{"compound": "ordered CrBr3.5Cl0.5", "space_group": "Cm", "method": "r2SCAN+rVV10", "remark": "doubtful", "mean electron mass [m_e]": 1.78}
{"compound": "Sn6Ru5Co", "space_group": "C2/m", "method": "SevenNet-l3i5 (machine-learned potential)", "energy of formation [eV/atom]": -0.11}
{"compound": "Zn4AgSc", "space_group": "P6_3mc", "method": "HSE06 hybrid DFT", "theoretical band gap [eV]": 0.00}
{"compound": "GaCd8Si", "space_group": "P1", "method": "HSE06 hybrid DFT", "theoretical band gap [eV]": 0.00}
{"compound": "AlAgBaF6", "space_group": "P312", "method": "PET-MAD-S 1.6 (machine-learned potential)", "remark": "without LO-TO splitting", "top optical phonon [cm-1]": 551}
{"compound": "Ga4GeSb2Se", "space_group": "I-42m", "method": "r2SCAN meta-GGA", "elastic Debye temperature [K]": 282.4}
{"compound": "ordered Rb1.5K0.5MgPb", "space_group": "Pm", "method": "r2SCAN meta-GGA", "remark": "doubtful: the gap is so narrow that the bands may be crossed or inverted", "theoretical smallest direct gap [eV]": 0.372}
{"compound": "AlCo6Ni", "space_group": "P4/mmm", "method": "PBEsol+DMFT", "theoretical band gap [eV]": 0.00}